Simulation summary

Task: estimate the LAK result for SnPb2SrTe3S [No. 6] (under uniaxial strain of +2% in the [100] direction).
Answer: electron band mass 0.33 m₀